Q: What does r2SCAN give for intermetallic SrMgAg2Ga2 (P-3m1, trigonal)?
A: The density is 5.893 g/cm³, the mean distance to the nearest neighbour is 2.803 Å, the lattice constant a is 4.527 Å, the lattice constant c is 7.416 Å and the mean distance from the Ag site to its 7 nearest neighbours is 2.773 Å.

Task: estimate the r2SCAN result for CuIrSiS4 (Imma, orthorhombic).
Answer: density 5.881 g/cm³, mean distance to the nearest neighbour 2.294 Å, lattice constant a 6.838 Å, lattice constant b 7.052 Å, lattice constant c 9.651 Å and mean distance from the Si site to its 6 nearest neighbours 2.332 Å

Task: estimate the r2SCAN result for the gold tin antimonide AuSnSb (F-43m, cubic).
Answer: density 9.276 g/cm³, mean distance to the nearest neighbour 2.941 Å, lattice constant a 6.791 Å and mean distance from the Au site to its 8 nearest neighbours 2.941 Å

Task: estimate the r2SCAN result for Cd2AuAg6Zn3 (C2/m).
Answer: density 10.30 g/cm³, mean distance to the nearest neighbour 2.831 Å, lattice constant a 9.973 Å, lattice constant b 5.759 Å, lattice constant c 7.106 Å and β of the conventional cell 90.01 °

Q: What does HSE06 give for MgZn4SSe4 (I-4m2)?
A: The density is 4.558 g/cm³, the mean distance to the nearest neighbour is 2.451 Å, the lattice constant a is 4.021 Å, the lattice constant c is 28.56 Å and the mean distance from the Mg site to its 4 nearest neighbours is 2.552 Å.

Q: What does r2SCAN give for ZrGeO4 (Cmmm)?
A: The density is 5.657 g/cm³, the mean distance to the nearest neighbour is 1.938 Å, the lattice constant a is 6.529 Å, the lattice constant b is 6.682 Å, the lattice constant c is 3.066 Å and the mean distance from the Zr site to its 6 nearest neighbours is 2.083 Å.

Task: estimate the r2SCAN result for intermetallic YTiInGa (F-43m, cubic) (remark: not the ground state).
Answer: density 6.225 g/cm³, mean distance to the nearest neighbour 3.031 Å, lattice constant a 6.999 Å and mean distance from the Ti site to its 8 nearest neighbours 3.031 Å

Task: estimate the r2SCAN result for intermetallic FeNi5 (P-62m, hexagonal).
Answer: density 9.017 g/cm³, mean distance to the nearest neighbour 2.463 Å, lattice constant a 4.297 Å, lattice constant c 4.022 Å and mean distance from the Fe site to its 12 nearest neighbours 2.483 Å

Q: What does PBEsol give for intermetallic MoCo2NiAl2 (I4mm, tetragonal)?
A: The density is 7.660 g/cm³, the mean distance to the nearest neighbour is 2.459 Å, the lattice constant a is 3.854 Å, the lattice constant c is 19.06 Å, the mean distance from Ni to its 13 nearest neighbours is 2.605 Å and the mean distance from Co to its 13 nearest neighbours is 2.610 Å.

Q: What does r2SCAN give for intermetallic LaIrPt (Imma, orthorhombic)?
A: The density is 15.01 g/cm³, the mean distance to the nearest neighbour is 2.891 Å, the lattice constant a is 5.448 Å, the lattice constant b is 5.502 Å, the lattice constant c is 7.769 Å and the mean distance from the Pt site to its 6 nearest neighbours is 2.736 Å.

Task: estimate the HSE06 result for Rb3Sc2AlSb3H3 (R3).
Answer: density 3.401 g/cm³, mean distance to the nearest neighbour 2.298 Å, lattice constant a 8.065 Å, lattice constant c 19.28 Å, mean distance from Sc to its nearest neighbour 1.889 Å and mean distance from Al to its nearest neighbour 1.651 Å

Task: estimate the r2SCAN result for LaCuTe2 (Pmma).
Answer: density 5.696 g/cm³, mean distance to the nearest neighbour 2.830 Å, lattice constant a 6.442 Å, lattice constant b 6.399 Å, lattice constant c 6.472 Å and mean distance from the Te site to its first shell of neighbours 2.975 Å

Q: What does r2SCAN give for ordered MgTe0.75S0.25 (P-43m, cubic)?
A: The density is 3.479 g/cm³, the mean distance to the nearest neighbour is 2.612 Å, the lattice constant a is 6.252 Å, the mean distance from Te to its 4 nearest neighbours is 2.779 Å and the mean distance from S to its 4 nearest neighbours is 2.511 Å.

Q: What does PBEsol give for the lutetium molybdenum silicide LuMo2Si2 (I4/mmm, tetragonal)?
A: The density is 8.391 g/cm³, the mean distance to the nearest neighbour is 2.537 Å, the lattice constant a is 3.893 Å, the lattice constant c is 11.05 Å and the mean distance from the Mo site to its 8 nearest neighbours is 2.635 Å.

Q: What does PBEsol give for intermetallic RhCu5 (P4/mmm, tetragonal)?
A: The density is 9.889 g/cm³, the mean distance to the nearest neighbour is 2.517 Å, the lattice constant a is 2.584 Å, the lattice constant c is 10.58 Å and the mean distance from the Rh site to its 12 nearest neighbours is 2.601 Å.

Q: What does r2SCAN+D3(BJ) give for NiPt2Se6 (R-3)?
A: The density is 8.603 g/cm³, the mean distance to the nearest neighbour is 2.429 Å, the lattice constant a is 6.366 Å, the lattice constant c is 15.22 Å, the mean distance from Ni to its 6 nearest neighbours is 2.408 Å and the mean distance from Pt to its 6 nearest neighbours is 2.506 Å.

Task: estimate the r2SCAN result for the scandium indium yttrium nitride Sc2In3YN6 (C2/m, monoclinic).
Answer: density 6.698 g/cm³, mean distance to the nearest neighbour 2.267 Å, lattice constant a 10.72 Å, lattice constant b 3.313 Å, lattice constant c 9.295 Å and β of the conventional cell 114.2 °

Q: What does rVV10 give for Sn3VS7Te (P3m1, trigonal)?
A: The density is 4.470 g/cm³, the mean distance to the nearest neighbour is 2.593 Å, the lattice constant a is 3.700 Å, the lattice constant c is 23.79 Å and the mean distance from the V site to its 3 nearest neighbours is 2.384 Å.

Q: What does r2SCAN give for intermetallic TiMo3 (P4/mmm, tetragonal)?
A: The density is 8.960 g/cm³, the mean distance to the nearest neighbour is 2.724 Å, the lattice constant a is 4.446 Å, the lattice constant c is 3.148 Å and the shortest distance from Mo to another atom is 2.724 Å.

Q: What does HSE06 give for ordered InAl0.5Ga0.5BP3 (P1, triclinic)?
A: The density is 3.990 g/cm³, the mean distance to the nearest neighbour is 2.148 Å, the lattice constant a is 6.475 Å, the lattice constant b is 6.479 Å, the lattice constant c is 6.539 Å and the mean distance from Ga to its 4 nearest neighbours is 2.356 Å.

Task: estimate the HSE06 result for LiCuInAlTeS3 (P1, triclinic).
Answer: density 3.991 g/cm³, mean distance to the nearest neighbour 2.370 Å, lattice constant a 5.635 Å, lattice constant b 5.727 Å, lattice constant c 6.833 Å and mean distance from Te to its 4 nearest neighbours 2.651 Å

Q: What does PBEsol give for the rubidium aluminum indium chloride RbAlIn2Cl6 (R3, rhombohedral)?
A: The density is 3.098 g/cm³, the mean distance to the nearest neighbour is 2.562 Å, the lattice constant a is 7.511 Å, the lattice constant c is 18.26 Å and the mean distance from the Al site to its 6 nearest neighbours is 2.336 Å.

Q: What does r2SCAN give for intermetallic Ti3AuRh2 (P4/mmm, tetragonal)?
A: The density is 9.738 g/cm³, the mean distance to the nearest neighbour is 2.706 Å, the lattice constant a is 2.954 Å, the lattice constant c is 10.68 Å and the mean distance from the Au site to its 12 nearest neighbours is 2.895 Å.

Task: estimate the HSE06 result for Ba2IrH5 (I4mm).
Answer: density 5.987 g/cm³, mean distance to the nearest neighbour 1.981 Å, lattice constant a 5.630 Å, lattice constant c 8.258 Å and mean distance from the Ba site to its 10 nearest neighbours 2.872 Å

Q: What does r2SCAN give for the nickel gallium germanide Ni4GaGe3 (Im-3m, cubic)?
A: The density is 8.742 g/cm³, the mean distance to the nearest neighbour is 2.526 Å, the lattice constant a is 5.833 Å and the mean distance from the Ga site to its 8 nearest neighbours is 2.526 Å.

Task: estimate the r2SCAN result for monoclinic barium carbonate.
Answer: density 4.178 g/cm³, mean distance to the nearest neighbour 1.572 Å, lattice constant a 4.553 Å, lattice constant b 5.298 Å, β of the conventional cell 109.0 ° and mean distance from the C site to its 3 nearest neighbours 1.289 Å
Measurements on BaCO3 (Pnma) find a density of 4.3 g/cm³ (288 K).

Task: estimate the r2SCAN result for ordered Ba0.5Sr0.5ZnIn (Cm, monoclinic).
Answer: density 5.761 g/cm³, mean distance to the nearest neighbour 2.997 Å, mean distance from Ba to its 16 nearest neighbours 3.706 Å and mean distance from Sr to its 16 nearest neighbours 3.694 Å

Task: estimate the r2SCAN result for the strontium zirconium aluminum oxide Sr2ZrAlO6 (Fm-3m, cubic).
Answer: density 5.178 g/cm³, mean distance to the nearest neighbour 2.094 Å, lattice constant a 7.935 Å and mean distance from the Zr site to its 6 nearest neighbours 2.073 Å

Q: What does r2SCAN give for Pt2PdGa (Fmmm)?
A: The density is 15.80 g/cm³, the mean distance to the nearest neighbour is 2.581 Å, the lattice constant a is 7.644 Å, the lattice constant b is 7.791 Å, the lattice constant c is 7.993 Å and the mean distance from the Ga site to its 12 nearest neighbours is 2.770 Å.

Task: estimate the r2SCAN result for intermetallic Nb3Mo5 (P4mm, tetragonal).
Answer: density 9.575 g/cm³, mean distance to the nearest neighbour 2.748 Å, lattice constant a 3.194 Å, lattice constant c 12.89 Å and mean distance from the Nb site to its first shell of neighbours 2.944 Å

Q: What does PBEsol give for dimanganese arsenide (Mn2As) (P4/nmm, tetragonal)?
A: The density is 7.839 g/cm³, the mean distance to the nearest neighbour is 2.401 Å, the lattice constant a is 3.542 Å, the lattice constant c is 6.240 Å and the mean distance from the As site to its 9 nearest neighbours is 2.480 Å.
In the lab, it shows a = 3.78, c = 6.25 Å (Cu2Sb type).

Task: estimate the r2SCAN result for intermetallic Au3Sn (P6_3/mmc, hexagonal).
Answer: density 15.23 g/cm³, mean distance to the nearest neighbour 2.862 Å, lattice constant a 5.741 Å, lattice constant c 5.422 Å and mean distance from the Au site to its 12 nearest neighbours 3.023 Å